Q: What does PBE give for MnFeS2O8 (Amm2, #38) ((2,2) superlattice)?
A: The average distance d_avg from Fe to the 6 nearest atoms is 2.165 angstrom.